Calculated properties

crystal, space group, system, functional, remark, "overall reaction energy, normalised to the number of atoms removed [eV]"
ZrF4 (bulk), C2/c, etch reaction ZrF4(s) + 3 CF3COOH(g) → ZrF(CF3COO)3(g) + 3 HF(g), r²SCAN+rVV10, -, 3.13
"fluorinated wurtzite ZnO(10-10), with 11.9 F per nm²", -, "reaction Zn* + 2 F* + 2 HCOOH(g) → Zn vacancy + Zn(HCOO)2(g) + 2 HF(g) at a top Zn atom (originally bonded to 4 F and 1 O), 1.34 nm² cell", r²SCAN+rVV10, "this method missed its lab check on which materials etch; the surface is metastable, as it has a lower form", 2.24
amorphous AlOF, -, "reaction Al* + 3 F* + 2 SiBr4(g) → Al vacancy + AlFBr2(g) + 2 SiFBr3(g) at a top Al atom (originally bonded to 4 F and 2 O), in a rebuilt form of the surface, 1.39 nm² cell", ωB97M-V//r²SCAN+rVV10, r2SCAN+rVV10 missed its lab check on which materials etch; one site of one small amorphous model, 4.76
InF3(01-12), -, "reaction In* + 3 F* + HCl(g) → In vacancy + InF2Cl(g) + HF(g) at a top In atom (originally bonded to 6 F), 1.17 nm² cell", r²SCAN+rVV10, this method missed its lab check on which materials etch, 4.43
NiCl2(10-14) + 1 NiCl2 unit, -, "reaction Ni* + 2 Cl* + 2 CO(g) → NiCl2(CO)2(g) at the added Ni atom (originally bonded to 4 Cl), 1.44 nm² cell", RPBE//r²SCAN+rVV10, not checked against measurements; its electronic state is in doubt, -1.44
β-ZrF4(100) with one added ZrF4 unit, -, "reaction Zr* + 4 F* + 2 Ga(NMe2)3(g) → ZrF2(NMe2)2(g) + 2 GaF(NMe2)2(g) at the added Zr atom (originally bonded to 6 F), 1.54 nm² cell", rev-vdW-DF2//r²SCAN+rVV10, r2SCAN+rVV10 missed its lab check on which materials etch, 2.17
sixfold-coordinated site on ScF3(100), -, "reaction Sc* + 3 F* + 2 Sn(acac)2(g) → Sc vacancy + ScF(acac)2(g) + 2 SnF(acac)(g) at a top Sc atom (originally bonded to 6 F), 1.62 nm² cell", r²SCAN+rVV10, this method missed its lab check on which materials etch; includes a rearrangement of the surface; the vacancy's form may be peculiar to r2SCAN+rVV10, 2.92
Ru(0001) with an adatom, -, "reaction Ru* + HCOOH(g) → Ru(HCOO)(g) + 0.5 H2(g) at the added Ru atom (originally bonded to 3 Ru), 1.57 nm² cell", r²SCAN+rVV10, not checked against measurements, 3.88
uncovered amorphous Al2O3 surface, -, "reaction Al* + 3 Hacac(g) → Al vacancy holding 3 H + Al(acac)3(g) at a top Al atom (originally bonded to 3 O), 1.11 nm² cell", ωB97M-V//r²SCAN+rVV10, r2SCAN+rVV10 missed its lab check on which materials etch; one patch of a glass that a learned potential made, -3.93
"fluorinated bixbyite In2O3(111), F areal density 3.4 × 10¹⁴ cm⁻²", -, "reaction In* + 3 F* + SiI4(g) → In vacancy + InF2I(g) + SiFI3(g) at a top In atom (originally bonded to 3 O and 3 F), 1.78 nm² cell", r²SCAN+rVV10, this method missed its lab check on which materials etch, 5.02
α-AlF3(01-12) carrying one AlF3 adspecies, -, "reaction Al* + 3 F* + H2(g) → AlHF2(g) + HF(g) at the added Al atom (originally bonded to 5 F), 1.92 nm² cell", HSE06-D3(BJ)//r²SCAN+rVV10, r2SCAN+rVV10 missed its lab check on which materials etch, 4.63
(100) facet of HfF4, -, "reaction Hf* + 4 F* + pyridine(g) → Hf vacancy + HfF4(py)(g) (py = pyridine) at a top Hf atom (originally bonded to 6 F), 1.52 nm² cell", ωB97M-V//r²SCAN+rVV10, not checked against measurements, 2.50
bare (010) face of beta-phase Ga2O3, -, "reaction Ga* + 3 Hacnac(g) → Ga vacancy holding 3 H + Ga(acnac)3(g) (acnac = 4-iminopent-2-en-2-olate) at a top Ga atom (originally bonded to 3 O), 1.37 nm² cell", ωB97M-V//r²SCAN+rVV10, "r2SCAN+rVV10 missed its lab check on which materials etch; the surface is metastable, as it has a lower form", -3.56
bulk La2O3, P-3m1, etch reaction 1/2 La2O3(s) + 3 HCOOH(g) → La(HCOO)3(g) + 1.5 H2O(g), RPBE//r²SCAN+rVV10, only r2SCAN+rVV10 has a lab check's verdict, -0.63
bulk CoCl2, R-3m, etch reaction CoCl2(s) + THF(g) → CoCl2(THF)(g), rev-vdW-DF2//r²SCAN+rVV10, only r2SCAN+rVV10 has a lab check's verdict, 1.00
chlorine-terminated m-HfO2(-111) with a Cl surface density of 9.2 nm⁻², -, "reaction Hf* + 4 Cl* + 4 HBr(g) → Hf vacancy + HfBr4(g) + 4 HCl(g) at a top Hf atom (originally bonded to 4 O and 3 Cl), 1.31 nm² cell", HSE06-D3(BJ)//r²SCAN+rVV10, r2SCAN+rVV10 missed its lab check on which materials etch; includes the strain of a crowded layer; may include a rearrangement of the surface, 1.79